Simulation summary

Calculations on the etch step (*Si)2(*SiF)SnF + HF(g) → (*Si)(*SiF)SnF2 + *SiH (HF breaking the Sn-Si back bond; Sn in place of the reacting Si atom) on Si(100)-(2×1):F with one F per dimer atom (cell area 1.18 nm²) with RPBE//r2SCAN+rVV10 (remark: r2SCAN+rVV10 missed its lab check on barriers) yield an activation energy from the adsorbed state of 1.54 eV, an E(TS) − E(separated reactants) of 1.35 eV and an energy barrier for the reverse reaction of 0.87 eV.

Calculations on the reaction C11H19O2* + H2 → Hthd + H* at a full inhibitor layer of 2,2,6,6-tetramethyl-3,5-heptanedione (enol) (bound by Hthd + OH* → C11H19O2* + H2O; 1.4 per nm²) on OH-terminated amorphous SiO₂ (4.1 OH nm⁻²) (surface cell area 1.45 nm²) with rev-vdW-DF2//r2SCAN+rVV10 (remark: r2SCAN+rVV10 missed its lab check on layers' densities and losses; one patch of a glass that a learned potential made; the reference surface relaxed to a lower form; the slab has a lower form) yield an activation barrier from the adsorbed state of 1.88 eV, an apparent barrier (transition state vs. separated reactants) of 1.82 eV, a ΔE, separated reactants → adsorbed products of 0.52 eV, a reaction energy including product desorption, relative to the separated reactants of 1.33 eV and a ΔE_des (gaseous product) of 0.81 eV.